First-principles data

compound  space group  case  theory  result  lab value
Hf2Ta3C5 (hafnium tantalum carbide)  Immm  neutral Ta_Hf center, 30 atoms/cell  r²SCAN+SOC  density of states within about 0.4 eV of the Fermi level 0.264 states/eV per atom  -
(110) zinc-blende AlN surface  -  7.7 Å slab  r²SCAN+rVV10  ionization potential 5.67 eV  AlN (P63mc): ionisation energy = 9.5 eV (air-exposed epitaxial film, unchanged after sputter and anneal, synchrotron ARUPS)
Ge2Sc2Se5  P-3m1  two-dimensional crystal, 1L  rev-vdW-DF2  formation energy -1.01 eV/atom  -
(001) rock-salt PbS surface  -  14.8 Å slab  HSE06@PBE  ionization potential 4.47 eV  PbS (Fm-3m): ionisation energy = 5 eV (photoemission threshold)
WMoS2Se2  P-6m2  Sc_Mo center, site fraction 1/4  PBE+D3(BJ)  lattice constant a 3.275 Å; lattice constant c 12.19 Å; mean distance from the doped site to its 6 nearest neighbours 2.501 Å; change in volume per atom 1.880 %  -
Pt-Ga compound Pt2Ga3  P-3m1  Au_Pt center, site fraction 1/12  r²SCAN+rVV10  density of states within about 0.4 eV of the Fermi level 0.213 states/eV per atom  -
ReAg2Cl6 (rhenium silver chloride)  R-3  two-dimensional crystal, 2-layer-thick film  SCAN  ionization potential 6.71 eV  -
Hf2TaNbC4  P4/mmm  (110) surface, 9.1 Å film  PBE  mean distance to the nearest neighbour 2.203 Å; distance between the film's outermost nuclei 6.898 Å; shortest distance between two atoms 2.069 Å  -